First-principles data

## H2PO4⁻-promoted Si–O bond hydrolysis of the SiO2 cluster model Si(OSiH3)2F-OSiH3 in water, 1 M etchant, 3 more waters treated explicitly, associative channel
r²SCAN-D4/SMD//B3LYP-D4 results
remark: this method missed its lab check
G(reactant complex) − G(separated reactants) at 25 °C: 26.4 kJ mol⁻¹
ΔG_TS1 relative to the sum of the isolated reactants (Si–O bond making, T = 25 °C): 48.7 kJ mol⁻¹
free energy of intermediate 1 (adduct) at 25 °C with respect to the separated reactants: 34.7 kJ mol⁻¹
ΔG‡(TS2, H transfer) measured from the separated reactants at 25 °C: 33.0 kJ mol⁻¹
Gibbs free energy change from the separated reactants to the second intermediate, an adduct, at 25 °C: 33.7 kJ mol⁻¹
ΔG(separated reactants → adduct IM3) at 25 °C: 45.2 kJ mol⁻¹

## transition state in the aqueous cleavage of the Si-N bond of Si(OH)2-NH in the ring Si(OH)2NH(SiH2NH) (a cluster model of silicon nitride) by HF, 3 further explicit waters, etchant at 1 mol/L, direct path with no adduct; at this point: Si-F forms and Si-N breaks
B3LYP-D4/C-PCM results
internuclear distance of the scissile Si–N bond to the leaving group: 1.863 Å
magnitude of the imaginary frequency ν‡: 147 cm⁻¹
interatomic distance r(Si-F) for the developing bond: 2.320 Å
angle between the incoming and leaving groups at the reaction center: 78 deg

## bare monoclinic HfO2(001), B atom (in BCl2; bonded to 2 Cl, and to 2 O of the surface) of reacted BCl3 (split into BCl2 (on Hf and O) and Cl (on Hf)), coverage 0.95 per nm²
r²SCAN on r²SCAN+rVV10 geometries results
remark: the surface is metastable, as it has a lower form; other products may be lower
initial-state Bader charge of B (no core hole): 2.23 e
Bader charge on B in the core-hole state, including the charge of the hole: 1.50 e
adsorbate's uptake of Bader electrons in response to core ionisation (overstates the charge transfer): 0.83

## gaseous GeH2(NMe2)2⁺, doublet, cation of: bis(dimethylamino)germane
ωB97X-D3(BJ) results
E_ZPE: 4.906 eV

## single Ru atom adsorbed on a pseudomorphic Mo bilayer on W(110)
PBEsol results
remark: the same calculation in r2SCAN+rVV10 missed its lab check on metal adatoms; the added element's arrangement is assumed
ΔE_ads from the free atom (negative = exothermic): -7.136 eV

## the first transition state in the aqueous cleavage of the Ti-N bond of Ti(OH)3-NHTi(OH)3 (a cluster model of the oxidised surface of a nitride of Ti) by Cl⁻, 3 further explicit waters, etchant at 1 mol/L, a path on which the metal first binds the new group; at this point: Ti-Cl forms
B3LYP-D4/C-PCM results
internuclear distance of the scissile Ti–N bond to the leaving group: 1.905 Å
magnitude of the imaginary frequency ν‡: 32 cm⁻¹
interatomic distance r(Ti-Cl) for the developing bond: 3.504 Å
angle between the incoming and leaving groups at the reaction center: 88 deg

## In2O3(111) (bixbyite, hydroxylated, 3.4 bridging OH/nm²), band of the bend of OH bonded to three In (the higher in wavenumber of 2 such; 3 modes per cell) at the reacting site before the step O-H* + HfCl4 → O-HfCl3* + HCl, 1.8 nm² supercell
r²SCAN+rVV10 results
remark: such values missed their lab check in r2SCAN+rVV10
lowest harmonic frequency in the band: 641 cm⁻¹
ω_harm (highest mode of the band): 669 cm⁻¹

## aqueous oxidation of the Si-Si bond of Si(OH)3-SiH2BH3⁻ (a cluster model of boron-doped silicon) by peracetic acid, 3 additional explicit water molecules, 1 M etchant, single-step oxidation
B3LYP-D4/C-PCM results
remark: this method missed its lab check
ΔG at 25 °C from the lower to the upper of the two points defining the ωB97M-V barrier: 74.3 kJ mol⁻¹